First-principles data

Q: What does r2SCAN+D3(BJ)-ATM give for an isolated sheet of ordered GaSe0.25S0.75 (C2/m) (1-layer-thick film)?
A: The valence band maximum below the vacuum level is 6.3 eV.

Q: What does WC give for an isolated sheet of BiSbSe3?
A: The valence band maximum below the vacuum level is 5.7 eV.

Task: estimate the DFT-r2SCAN result for a (0 1 0)-oriented Ga2AlP2Sb surface (Cm) (6.0 Å thick film).
Answer: valence band maximum below the vacuum level 5.4 eV

Q: What does rVV10 give for an isolated sheet of Li2UBr6 (P-31c) (2-layer-thick film) (remark: not the ground state)?
A: The valence band maximum below the vacuum level is 5.7 eV.

Task: estimate the DFT-HSE06 result for the (100) surface of Cs2PdTe2 (Immm) (8.1 Å film).
Answer: valence band maximum below the vacuum level 2.8 eV

Task: estimate the DFT-r2SCAN result for a (0 1 0)-oriented Ca2MgS3 surface (Immm) (13.8 Å thick film).
Answer: valence band maximum below the vacuum level 5.2 eV

Task: estimate the r2SCAN+D3(BJ)-ATM result for a (1 0 0)-oriented ZnAlNO surface (Pca2_1) (5.5 Å thick film).
Answer: valence band maximum below the vacuum level 5.6 eV

Q: What does rev-vdW-DF2 give for an isolated sheet of HgHI (P1) (2-layer-thick film)?
A: The valence band maximum below the vacuum level is 6.2 eV.

Task: estimate the HSE06+D3 result for a sheet of SnPtO4 (C2/m) (2 layers).
Answer: valence band maximum below the vacuum level 8.7 eV

Task: estimate the DFT-r2SCAN result for a film, in (110) orientation, of PbZrF6 (~9 Å thick).
Answer: valence band maximum below the vacuum level 8.8 eV

Q: What does HISS give for a sheet of CaS2O6?
A: The valence band maximum below the vacuum level is 9.9 eV.

Q: What does DFT-PBEsol give for the (110) surface of chalcopyrite AgInSe2 (I-42d) (8.6 Å film)?
A: The valence band maximum below the vacuum level is 5.6 eV.

Task: estimate the DFT-PBEsol result for a (0 1 0)-oriented MgCdHg3Te5 surface (Imm2) (4.6 Å thick film).
Answer: valence band maximum below the vacuum level 5.2 eV

Task: estimate the HSE12s result for a (0 1 0)-oriented Zr2CoS4 surface (Cm) (5.4 Å thick film) (remark: doubtful: this k-mesh is coarse for a metal).
Answer: valence band maximum below the vacuum level 4.3 eV

Q: What does DFT-HSE06 give for the (010) surface of CuAlSTe (Cc) (4.0 Å film)?
A: The valence band maximum below the vacuum level is 6.1 eV.

Q: What does DFT-PBEsol give for a sheet of MnCr2O8?
A: The valence band maximum below the vacuum level is 8.3 eV.